DFT results

We ran r2SCAN on Mn3Rh4Pd2Ga2Ge (P2_1/m) and found that its V/N is 14 A^3/atom.
When Fe2NiSi3 (Cmmm) is calculated with r2SCAN, the shear modulus is 79 GPa and the modulus of elasticity is 212 GPa.
When ThAuIn (F-43m) is calculated with r2SCAN, the V/N is 27 A^3/atom.
We ran r²SCAN+rVV10 on CsAlSb4Si2Se12 (P-42c) and found that its V/N is 29 A^3/atom.
We ran r2SCAN on SbB3O6 (Pa-3) and found that its calculated band-gap energy is 5.3 eV.
When GaSnSbO6 (P4_2nm) is calculated with r2SCAN, the bulk elastic modulus is 213 GPa.
We ran r2SCAN on Y6Ni2Sn (Immm) and found that its calculated density is 5.50 g cm⁻³, its E_compound − E_competing phases is 35 meV per atom, its cohesion energy is 4.55 eV atom⁻¹ and its D(EF) is 0.76 per eV per atom.
When Ac5RuS4 (I4/m) is calculated with r2SCAN, the formation energy from the elements is -1.8 eV atom⁻¹.
When Tl3In(SO4)4F4 (P-1) is calculated with r²SCAN+rVV10, the bulk elastic modulus is 40 GPa.
When Cu15Se8 (P2_1) (element: Cu, temperature: 600, vacancies: 0) is calculated with PET-MAD corrected by r²SCAN, by classical dynamics, the log₁₀ D*_Cu (600 K, perfect crystal, value or upper limit) is -5.05 log₁₀ of cm²/s and the Cu diffusion activation energy Ea (pristine crystal, MD with a DFT-corrected MLIP) is 0.20 eV.
When Rb2AgFeF6 (Fm-3m) is calculated with r²SCAN+U, the area-weighted mean surface energy from the Wulff construction is 0.41 J/m², the equilibrium morphology flatness is 1, the degree of elongation of the equilibrium particle shape is 1, the ECS sphericity is 0.95 and the E_form (5 nm NP) is -2.528 eV atom⁻¹.
When YAl2Ge2 (P-3m1) is calculated with r2SCAN, the magnetization M is 0.0 μ_B/atom.
We ran r2SCAN on the (001) surface of Ca2ZnN2 (I4/mmm) (remark: on (001), N next to Ca, H to Ca and N) and found that its r²SCAN barrier height ΔE‡ for dissociating adsorbed NH3 is 0.17 eV and its NH3 dissociation TS energy (r2SCAN) is -0.4 eV.
We ran r²SCAN+rVV10 on CsHf20HTe8 (Pm) and found that its bulk elastic modulus is 36 GPa.
We ran r2SCAN on MgSi2O5 (Pbcn) (remark: without LO-TO splitting) and found that its highest phonon wavenumber at q = 0 (without LO–TO splitting) is 1159 cm⁻¹.
When Y5CdSi6Te18 (P321) is calculated with r²SCAN+rVV10, the formation energy from the elements is -0.8 eV atom⁻¹.
We ran HSE06 on TbLuBr3 (Pbam) (remark: 4f levels left out) and found that its calculated band-gap energy is 1.2 eV.
We ran r²SCAN+rVV10 on Ba5P3 (R-3m) (remark: the magnetic order is undecided) and found that its magnetization M is 0.1 μ_B/atom.
When Ac2GaAlO6 (Fm-3m) is calculated with r2SCAN, the shear modulus is 123 GPa and the modulus of elasticity is 305 GPa.
When the (001) surface of CuBi (Pmma) is calculated with optB86b-vdW, the specific surface energy is 0.2 J/m².
When Cu2Ni2Te5Se (Pmmn) is calculated with r2SCAN, the magnetization M is 0.0 μ_B/atom.
We ran HSE06 on Cu2NiSiS4 (Fmm2) and found that its calculated direct band gap is 1.53 eV, its calculated density is 3.96 g cm⁻³ and its E_compound − E_competing phases is 7 meV per atom.
When the point defect H_i in Ge3Ir2Te3 (R-3) is calculated with r²SCAN, against HSE06's band edges, the depth of the donor charge transition level from the CBM is 0.75 eV, the EA − EV is 0.49 eV, the deepest defect energy level (above the VBM or below the CBM, whichever is closer) is 0.49 eV and the ΔE_form(H_i, q = +1) at the VBM is 0.84 eV.
When PdTi4Te8 (P-3m1) is calculated with r2SCAN, the largest atomic magnetic moment is 1.08 μB, the magnetisation μ0M is 0.11 T, the absolute spin polarisation at the Fermi level is 21 % and the energy of the lowest non-ferromagnetic order relative to the ferromagnetic state is 9 meV per magnetic atom.